Q: What does LAK with a full core hole on r2SCAN geometries give for an O atom (neighbours Zn at 1.95 Å (which has 4 O), In at 2.10 Å (5 O), In at 2.17 Å (5 O), Zn at 2.21 Å (5 O)) in amorphous phase of In-Ga-Zn-O with 3:1:2 cation stoichiometry (quenched, defect-free, sample ID 6, 1 eV broadening applied, energy calibrant: measured ZnO peak) (remark: not checked against measurements; a learned potential made the glass)?
A: The cross section at the 1st of 3 maxima in the O K-edge NEXAFS spectrum is 1.07 Mb, the oxygen K-edge photoabsorption cross section at peak 2 of 3 is 0.50 Mb and the O K-edge XAS peak height (absolute cross section, 3rd of 3 peaks) is 0.45 Mb.

Q: What does r2SCAN on r2SCAN+rVV10 geometries give for the reaction Si-O + NH3 → Si-NH2 + H-O of one molecule with one Si-O bond in a-Hf2Si2O5N2 (single Si–O bond (1.59 Å) selected for a low-lying transition state, with the Si under attack coordinated by 3 O + 1 N and the leaving O coordinated by 1 Si + 1 Hf, angle to the bond 132°) (remark: not checked against measurements; a learned potential made the glass; other bonds change too; the search is unsure in glasses with a metal)?
A: The reactant complex energy with respect to the isolated molecule and the empty glass is -1.14 eV.

Q: What does DFT-r2SCAN give for an indium substitutional on gallium neighboring a gallium interstitial in wurtzite gallium nitride in P63mc, #186 (charge state +3) (remark: such values missed their lab check)?
A: The N 1s XPS binding energy shift from the pristine host (initial-state approximation, one atom 0.2 Å away from the defect center) is 1.87 eV, the N 1s XPS binding energy shift from the pristine host (initial-state approximation, one atom 3.0 Å away from the defect center) is 1.60 eV, the N 1s binding energy shift from the defect-free crystal in the initial-state approximation, for one atom 3.1 Å from the defect centre (lower value of 2 site types at this distance) is 1.59 eV, the initial-state N 1s core-level binding energy shift relative to the pristine crystal, averaged over 2 atoms at 3.1 Å from the defect center (higher value of 2 inequivalent site types at that distance) is 1.88 eV, the initial-state chemical shift of the N 1s binding energy with respect to the defect-free host, averaged over 3 atoms located 3.4 Å from the center of the defect is 0.85 eV and the N 1s XPS binding energy shift from the pristine host (initial-state approximation, one atom 4.3 Å away from the defect center) is 1.78 eV.

Q: What does HSE06 on r2SCAN geometries give for an In atom (with a share of the trapped electrons; neighbours O at 2.08, 2.20, 2.24 and 2.25 Å; nearest metal Zn at 2.71 Å; 2.08 Å from the defect) at an O vacancy (charge 0; the missing O was bonded to 3 In and 1 Zn; nearest metals Zn at 1.6 Å, In at 2.1 Å, In at 2.3 Å, In at 2.8 Å and In at 2.9 Å) in amorphous phase of In-Ga-Zn-O with 5:1:6 cation stoichiometry (remark: such values missed their lab check, which had only other elements; a learned potential made the glass)?
A: The C_Q(¹¹⁵In) is -259 MHz and the EFG tensor asymmetry is 0.71.